Computed values

When the aqueous Si-Si bond oxidation reaction SiH(SiH3)2-SiH3 + H2SO5 (cluster model of silicon) (3 extra explicit H2O, preassociated etchant at 1 mol/L, concerted oxidation) is calculated with LC-ωPBE-D3(BJ)/SMD//B3LYP-D4 (remark: this method missed its lab check), the Gibbs free energy of the reactant complex relative to the separated reactants at 25 °C is 34.5 kJ/mol, the Gibbs energy of the transition state relative to the separated reactants (2 Si-O bonds form, Si-Si breaks, O-O breaks and 2 H transfers, 25 °C) is 155.6 kJ/mol and the Gibbs free energy of the product complex relative to the separated reactants at 25 °C is -456.8 kJ/mol.

We ran LC-ωPBE-D3(BJ)/SMD//B3LYP-D4 on Y–O bond scission in Y(OH)F(H2O)-OY(OH)2(H2O), a molecular model of Y2O3, via acidic hydrolysis with H3O⁺ in water (3 extra explicit H2O, [etchant] = 1 M, hydrolysis pathway) (remark: this method missed its lab check; includes the metal's uptake of water; the metal may hold too few waters; forms with a further bridge, which can be much lower, were left out) and found that its Gibbs free energy of the reactant complex relative to the separated reactants at 25 °C is -108.9 kJ/mol, its G(TS) − ΣG(isolated reactants) for Y–O bond cleavage at 25 °C is -63.1 kJ/mol and its Gibbs free energy of the product complex relative to the separated reactants at 25 °C is -78.5 kJ/mol.

When the Ge–H bond-breaking reaction of GeH2(SiH3)–H, a cluster model for SiGe, with HF2⁻(aq) (adduct-free direct pathway, 1 M etchant, 3 added explicit waters) is calculated with PBE0-D3(BJ)/SMD//B3LYP-D4 (remark: this method missed its lab check), the Gibbs free energy of the reactant complex relative to the separated reactants at 25 °C is 28.1 kJ/mol, the ΔG(separated reactants → TS) at 25 °C for Ge–H rupture accompanied by Ge–F formation and H transfer is 127.8 kJ/mol and the Gibbs free energy of the product complex relative to the separated reactants at 25 °C is 35.3 kJ/mol.

We ran PBE0-D3(BJ)/SMD//B3LYP-D4 on Si-Si bond cleavage in Si(SiH3)2F-SiH3 (a cluster model of silicon) by OH⁻ in aqueous solution (plus 3 explicit H2O, etchant conc. 1 M, proceeding associatively) (remark: this method missed its lab check) and found that its Gibbs free energy of the reactant complex relative to the separated reactants at 25 °C is 22.3 kJ/mol, its Gibbs free energy of the first intermediate (adduct) relative to the separated reactants at 25 °C is -2.8 kJ/mol, its second-intermediate free energy referenced to the free reactants (bond broken, entering group bonded to the centre, 25 °C) is 11.9 kJ/mol, its Gibbs free energy change at 25 °C from the isolated reactants to the third transition state (transfer of hydrogen) is 16.6 kJ/mol and its Gibbs free energy of the product complex relative to the separated reactants at 25 °C is -84.5 kJ/mol.

When the wet-etch step in which HF in water breaks the Si-H bond of Si(OH)3-H (plus 3 explicit H2O, etchant conc. 1 M, proceeding associatively) is calculated with LC-ωPBE-D3(BJ)/SMD//B3LYP-D4 (remark: this method missed its lab check), the Gibbs free energy of the reactant complex relative to the separated reactants at 25 °C is 16.3 kJ/mol, the first transition-state Gibbs energy referenced to infinitely separated reactants (silicon–fluorine bond formation and 2 hydrogen transfers, 25 °C) is 50.7 kJ/mol, the Gibbs energy of the addition intermediate at 25 °C measured from the isolated reactants is 52.4 kJ/mol, the Gibbs free energy of TS2 (Si–H bond cleavage with H transfer) relative to the separated reactants at 25 °C is 75.8 kJ/mol and the Gibbs free energy of the product complex relative to the separated reactants at 25 °C is -83.3 kJ/mol.

We ran ωB97M-V/C-PCM//B3LYP-D4 on aqueous-phase scission of the germanium–silicon bond in GeH(SiH3)F-SiH3 (a molecular model for SiGe) by the HF2⁻ ion (plus 3 explicit H2O, etchant conc. 1 M, proceeding associatively) (remark: this method missed its lab check) and found that its Gibbs free energy of the reactant complex relative to the separated reactants at 25 °C is 22.2 kJ/mol, its Gibbs free energy of the first transition state (Ge-F bond formation) relative to the separated reactants at 25 °C is 38.2 kJ/mol, its Gibbs free energy of the first intermediate (adduct) relative to the separated reactants at 25 °C is 15.9 kJ/mol, its second-intermediate free energy referenced to the free reactants (bond broken, entering group bonded to the centre, 25 °C) is 136.5 kJ/mol, its Gibbs free energy of the third transition state (Ge–F bond formation with 2 H transfers) relative to the separated reactants at 25 °C is 142.6 kJ/mol and its Gibbs free energy of the product complex relative to the separated reactants at 25 °C is -15.9 kJ/mol.

We ran ωB97M-V/SMD//B3LYP-D4 on the aqueous oxidation of the Si-Si bond of Si(SiH3)(SnH3)(OH)-SiH3 (a cluster model of SiGeSn) by peracetic acid (with 3 extra water molecules treated explicitly, 1 mol L⁻¹ etchant, oxidation via a multistep mechanism) (remark: this method missed its lab check) and found that its Gibbs free energy of the reactant complex relative to the separated reactants at 25 °C is 19.4 kJ/mol, its first transition-state Gibbs energy referenced to infinitely separated reactants (silicon–oxygen bond formation and 2 hydrogen transfers, 25 °C) is 71.5 kJ/mol, its Gibbs energy of the addition intermediate at 25 °C measured from the isolated reactants is 64.2 kJ/mol, its relative free energy ΔG of transition state 2 (2 H transfers accompanying Si–O formation and rupture of Si–Si and O–O) at 25 °C with the separated reactants taken as zero is 84.7 kJ/mol and its Gibbs free energy of the product complex relative to the separated reactants at 25 °C is -505.9 kJ/mol.

When the aqueous cleavage of the Mo-O bond of MoO2(OH)-OMoO2OH (a cluster model of MoO3) by NH3 (3 further explicit waters, etchant at 1 mol/L, a path on which the metal first binds the new group) is calculated with ωB97M-V/SMD//B3LYP-D4 (remark: this method missed its lab check; includes the metal's uptake of water; the metal may hold too few waters; forms with a further bridge, which can be much lower, were left out), the Gibbs free energy of the reactant complex relative to the separated reactants at 25 °C is -44.3 kJ/mol, the Gibbs free energy of the first transition state (Mo-N bond formation and H transfer) relative to the separated reactants at 25 °C is 22.4 kJ/mol, the G_rel of the intermediate after coordination of a new non-water ligand to the metal and before bond cleavage (25 °C, reference: separated reactants) is -12.9 kJ/mol and the Gibbs free energy of the product complex relative to the separated reactants at 25 °C is 8.0 kJ/mol.

We ran r2SCAN-D4/SMD//B3LYP-D4 on the aqueous cleavage of the Al-N bond of [Al(OH)3-NH2]⁻ (a cluster model of AlN in an alkali) by acid hydrolysis with H3O⁺ (3 extra explicit H2O, [etchant] = 1 M, hydrolysis pathway) (remark: this method missed its lab check; includes the metal's uptake of water; the metal may hold too few waters) and found that its Gibbs free energy of the reactant complex relative to the separated reactants at 25 °C is -113.9 kJ/mol, its G(TS) − ΣG(isolated reactants) for Al–N bond cleavage at 25 °C is -84.4 kJ/mol and its Gibbs free energy of the product complex relative to the separated reactants at 25 °C is -129.0 kJ/mol.

We ran PBE0-D3(BJ)/SMD//B3LYP-D4 on hydrolysis of the Zr–O bond in the ZrO2 cluster model Zr(OH)2F-OZr(OH)3 by H2O in aqueous solution (model with 3 extra explicit waters, bond hydrolysis in pure water) (remark: this method missed its lab check; includes the metal's uptake of water; the metal may hold too few waters; forms with a further bridge, which can be much lower, were left out) and found that its Gibbs free energy of the reactant complex relative to the separated reactants at 25 °C is -62.4 kJ/mol, its G(TS) − ΣG(isolated reactants) for Zr–O bond cleavage at 25 °C is -16.5 kJ/mol and its Gibbs free energy of the product complex relative to the separated reactants at 25 °C is -38.5 kJ/mol.

When Ta-O bond breaking by HF(aq) plus H3O⁺(aq) in Ta2O5 modeled as a TaO(OH)2-OTaO(OH)2 cluster (reactants plus 3 explicit H2O, preformed etchant complex conc. 1 M, incoming group attaches to the metal first) is calculated with ωB97M-V/C-PCM//B3LYP-D4 (remark: this method missed its lab check; includes the metal's uptake of water; the metal may hold too few waters; forms with a further bridge, which can be much lower, were left out), the Gibbs free energy of the reactant complex relative to the separated reactants at 25 °C is -122.8 kJ/mol, the Gibbs free energy of the first transition state (Ta-F bond formation) relative to the separated reactants at 25 °C is -118.0 kJ/mol, the Gibbs energy change at 25 °C from the separated reactants to the first intermediate (bond uncleaved, metal bearing a new group other than water) is -213.7 kJ/mol, the G(TS2, 2 H transfers) − G(separated reactants) at 25 °C is -159.0 kJ/mol, the relative Gibbs energy ΔG of INT2 (bond uncleaved, incoming non-water group bound to the metal, 25 °C, separated reactants as zero) is -182.5 kJ/mol and the Gibbs free energy of TS3 (Ta-O bond cleavage) relative to the separated reactants at 25 °C is -124.1 kJ/mol.

We ran ωB97M-V/C-PCM//B3LYP-D4 on hydrolytic Si–N scission by the acid H3O⁺(aq) in a Si(NH2)2F-NHSiH3 cluster representing silicon nitride (1 further explicit water, etchant at 1 mol/L, associative path) (remark: this method missed its lab check; with so few waters the separated reactants lie too high, so the etchant seems too reactive) and found that its Gibbs free energy of the reactant complex relative to the separated reactants at 25 °C is -30.8 kJ/mol, its Gibbs free energy of the first transition state (Si-O bond formation) relative to the separated reactants at 25 °C is -29.1 kJ/mol, its Gibbs free energy of the first intermediate (adduct) relative to the separated reactants at 25 °C is -44.5 kJ/mol, its G(TS2, 2 H transfers) − G(separated reactants) at 25 °C is -17.4 kJ/mol, its relative Gibbs energy of the adduct INT2 (25 °C, separated reactants as zero) is -107.3 kJ/mol and its TS3 free energy relative to the reactants at infinite separation (Si-O bond-forming step with H transfer, T = 25 °C) is -32.6 kJ/mol.

We ran DLPNO-CCSD(T)/CBS//B3LYP-D4 plus ωB97M-V/SMD solvation on the aqueous cleavage of the Si-O bond of SiF3-OSiH3 (a cluster model of SiO2) by NH2O⁻ (3 further explicit waters, etchant at 1 mol/L, associative path) (remark: this method missed its lab check) and found that its Gibbs free energy of the reactant complex relative to the separated reactants at 25 °C is 49.4 kJ/mol, its Gibbs free energy of the first intermediate (adduct) relative to the separated reactants at 25 °C is -40.2 kJ/mol, its G(TS2) − G(separated reactants) for the Si–O bond-forming and H-transfer step at 25 °C is -17.7 kJ/mol, its relative Gibbs energy of the adduct INT2 (25 °C, separated reactants as zero) is -78.4 kJ/mol, its Gibbs free energy of TS3 (Si-N bond cleavage) relative to the separated reactants at 25 °C is -50.0 kJ/mol and its G(INT3, adduct) − G(separated reactants) at 25 °C is -79.7 kJ/mol.

We ran PBE0-D3(BJ)/SMD//B3LYP-D4 on aqueous-phase scission of the scandium–oxygen bond in Sc(OH)2(H2O)-OSc(OH)2(H2O) (a molecular model for Sc2O3) by the HF2⁻ ion (3 additional explicit water molecules, 1 M etchant, pathway in which the metal first binds the incoming group) (remark: this method missed its lab check; includes the metal's uptake of water; the metal may hold too few waters; forms with a further bridge, which can be much lower, were left out) and found that its Gibbs free energy of the reactant complex relative to the separated reactants at 25 °C is -41.8 kJ/mol, its Gibbs free energy of the first transition state (Sc-F bond formation) relative to the separated reactants at 25 °C is -8.5 kJ/mol, its Gibbs energy change at 25 °C from the separated reactants to the first intermediate (bond uncleaved, metal bearing a new group other than water) is -89.8 kJ/mol, its ΔG of TS2 vs. separated reactants (Sc–F formation, 25 °C) is -58.8 kJ/mol, its relative Gibbs energy ΔG of INT2 (bond uncleaved, incoming non-water group bound to the metal, 25 °C, separated reactants as zero) is -115.8 kJ/mol and its free energy at 25 °C of the third activated complex (2 hydrogen transfers) with the separated reactants taken as zero is -82.7 kJ/mol.

When the reaction of Si(OH)3-OH with HF in water that breaks the Si-O bond (1 further explicit water, etchant at 1 mol/L, associative path) is calculated with DLPNO-CCSD(T)/CBS//B3LYP-D4 plus ωB97M-V/SMD solvation (remark: this method missed its lab check), the Gibbs free energy of the reactant complex relative to the separated reactants at 25 °C is 24.8 kJ/mol, the first transition-state Gibbs energy referenced to infinitely separated reactants (silicon–fluorine bond formation and 2 hydrogen transfers, 25 °C) is 86.3 kJ/mol, the Gibbs energy of the addition intermediate at 25 °C measured from the isolated reactants is 21.3 kJ/mol, the Gibbs free energy of TS2 (Si–O bond cleavage) relative to the separated reactants at 25 °C is 20.7 kJ/mol and the Gibbs free energy of the product complex relative to the separated reactants at 25 °C is -10.7 kJ/mol.

We ran ωB97M-V/C-PCM//B3LYP-D4 on the aqueous-phase Ge–Ge cleavage reaction of Ge(GeH3)2(OH)-GeH3 (a cluster model for Ge) with F⁻ (adduct-free direct pathway, 1 M etchant, 3 added explicit waters) (remark: this method missed its lab check) and found that its Gibbs free energy of the reactant complex relative to the separated reactants at 25 °C is 28.9 kJ/mol, its relative free energy of the post-cleavage intermediate carrying a new group on its center (25 °C, sum of isolated reactants set to zero) is 98.7 kJ/mol, its free energy of the hydrogen-transfer transition state TS2 with respect to the isolated reactants at 25 °C is 123.1 kJ/mol and its Gibbs free energy of the product complex relative to the separated reactants at 25 °C is 56.1 kJ/mol.

We ran PBE0-D3(BJ)/SMD//B3LYP-D4 on the aqueous cleavage of the Sn-O bond of Sn(OH)3-OSn(OH)3 (a cluster model of SnO2) by water (2 further explicit waters, in pure water, hydrolysis) (remark: this method missed its lab check; includes the metal's uptake of water; the metal may hold too few waters; forms with a further bridge, which can be much lower, were left out) and found that its Gibbs free energy of the reactant complex relative to the separated reactants at 25 °C is -59.9 kJ/mol and its Gibbs free energy of the product complex relative to the separated reactants at 25 °C is -26.3 kJ/mol.

We ran DLPNO-CCSD(T)/CBS//B3LYP-D4 plus ωB97M-V/SMD solvation on the aqueous cleavage of the Si-N bond of Si(NH2)2F-NHSiH3 (a cluster model of silicon nitride) by HF with H3O⁺ (3 further explicit waters, etchant at 1 mol/L, its parts already together, associative path) (remark: this method missed its lab check) and found that its Gibbs free energy of the reactant complex relative to the separated reactants at 25 °C is -13.4 kJ/mol, its first transition-state Gibbs energy referenced to infinitely separated reactants (silicon–fluorine bond formation and 3 hydrogen transfers, 25 °C) is -5.2 kJ/mol, its Gibbs free energy of the first intermediate (adduct) relative to the separated reactants at 25 °C is -105.4 kJ/mol, its ΔG of TS2 vs. separated reactants (Si–O formation, 25 °C) is -91.3 kJ/mol, its relative Gibbs energy of the adduct INT2 (25 °C, separated reactants as zero) is -119.5 kJ/mol and its G(INT3, adduct) − G(separated reactants) at 25 °C is -96.7 kJ/mol.

We ran ωB97M-V/C-PCM//B3LYP-D4 on the cleavage of the Si–Si bond in the Si cluster model Si(SiH3)F2-SiH3 by HF in water (no further explicit waters, etchant at 1 mol/L, direct path with no adduct) (remark: this method missed its lab check) and found that its Gibbs free energy of the reactant complex relative to the separated reactants at 25 °C is 21.6 kJ/mol, its Gibbs energy of the transition state relative to the separated reactants (Si-F forms, Si-Si breaks and H transfer, 25 °C) is 166.2 kJ/mol and its Gibbs free energy of the product complex relative to the separated reactants at 25 °C is -131.5 kJ/mol.

When the reaction Si(OH)3-OTi(OH)3 + H3PO4 (aqueous Si–O cleavage, Ti silicate cluster model) (plus 3 explicit H2O, etchant conc. 1 M, proceeding associatively) is calculated with PBE0-D3(BJ)/SMD//B3LYP-D4 (remark: this method missed its lab check; includes the metal's uptake of water; the metal may hold too few waters; forms with a further bridge, which can be much lower, were left out), the Gibbs free energy of the reactant complex relative to the separated reactants at 25 °C is -0.7 kJ/mol, the Gibbs free energy of the first transition state (Si-O bond formation) relative to the separated reactants at 25 °C is 55.7 kJ/mol, the Gibbs free energy of the first intermediate (adduct) relative to the separated reactants at 25 °C is 42.2 kJ/mol, the free energy of the hydrogen-transfer transition state TS2 with respect to the isolated reactants at 25 °C is 69.1 kJ/mol, the relative Gibbs energy of the adduct INT2 (25 °C, separated reactants as zero) is 49.1 kJ/mol and the Gibbs free energy change from the isolated reactants to the third transition state (coupled Si-O cleavage and H transfer) at 25 °C is 64.3 kJ/mol.

We ran ωB97M-V/C-PCM//B3LYP-D4 on the HF2⁻-induced splitting of the Si–Si linkage in Si(SiH3)2(OH)-SiH3 (a molecular model of silicon) in water with NH4⁺ present (3 extra explicit H2O, [preassociated etchant] = 1 M, associative mechanism) (remark: this method missed its lab check) and found that its Gibbs free energy of the reactant complex relative to the separated reactants at 25 °C is 28.0 kJ/mol, its Gibbs free energy of the first transition state (Si-F bond formation) relative to the separated reactants at 25 °C is 64.2 kJ/mol, its Gibbs energy of the addition intermediate at 25 °C measured from the isolated reactants is 41.1 kJ/mol, its G_TS2 − ΣG(isolated reactants) at 25 °C (cleavage of the Si–Si bond and transfer of H) is 89.2 kJ/mol and its Gibbs free energy of the product complex relative to the separated reactants at 25 °C is -67.8 kJ/mol.

We ran DLPNO-CCSD(T)/CBS//B3LYP-D4 plus ωB97M-V/SMD solvation on Si–H bond cleavage by H2O in the Si(GeH3)F2–H cluster model of SiGe in aqueous solution (microsolvated by 3 additional waters, in pure water, associative channel) (remark: this method missed its lab check) and found that its Gibbs free energy of the reactant complex relative to the separated reactants at 25 °C is 24.8 kJ/mol, its first transition-state Gibbs energy referenced to infinitely separated reactants (silicon–oxygen bond formation and 2 hydrogen transfers, 25 °C) is 65.2 kJ/mol, its Gibbs energy of the addition intermediate at 25 °C measured from the isolated reactants is 40.0 kJ/mol, its Gibbs free energy of TS2 (Si–H bond cleavage with H transfer) relative to the separated reactants at 25 °C is 76.7 kJ/mol and its Gibbs free energy of the product complex relative to the separated reactants at 25 °C is -81.1 kJ/mol.

We ran ωB97M-V/SMD//B3LYP-D4 on the aqueous cleavage of the Si-O bond of Si(CH3)3-OSi(OH)3 (a cluster model of a silylated oxide or low-k film) by water (helped by H2SO4) (3 more waters included explicitly, 1 mol dm⁻³ etchant with its components already associated, proceeds directly with no adduct) (remark: this method missed its lab check) and found that its Gibbs free energy of the reactant complex relative to the separated reactants at 25 °C is 14.8 kJ/mol, its Gibbs energy of the transition state relative to the separated reactants (Si-O forms, Si-O breaks and H transfer, 25 °C) is 82.8 kJ/mol and its Gibbs free energy of the product complex relative to the separated reactants at 25 °C is 34.9 kJ/mol.

When hydrolysis of the Si–N bond in the SiBN cluster model Si(NH2)3-NHBH2 by H2O in aqueous solution (microsolvated by 3 additional waters, in pure water, associative channel) is calculated with r2SCAN-D4/SMD//B3LYP-D4 (remark: this method missed its lab check), the Gibbs free energy of the reactant complex relative to the separated reactants at 25 °C is 7.9 kJ/mol, the Gibbs free energy of the first transition state (Si-O bond formation) relative to the separated reactants at 25 °C is 65.0 kJ/mol, the Gibbs free energy of the first intermediate (adduct) relative to the separated reactants at 25 °C is -18.1 kJ/mol, the G(TS2) − G(separated reactants) for the Si–O bond-forming and H-transfer step at 25 °C is 59.9 kJ/mol, the relative Gibbs energy of the adduct INT2 (25 °C, separated reactants as zero) is -21.4 kJ/mol and the Gibbs free energy change from the isolated reactants to the third transition state (coupled Si-N cleavage and H transfer) at 25 °C is 55.9 kJ/mol.